Computed values

crystal	space group	method	remark	net magnetic moment μ [μB per atom]
MnPtPdNi5	P4/mmm	PBEsol	-	0.74
TbPdC2	Amm2	PBEsol+U	-	1.55
Au5CoCu4Bi2 intermetallic	Cm, No. 8	LDA	not the ground state	0.12
Fe7Pd intermetallic	Pmmm, No. 47	rVV10	-	2.26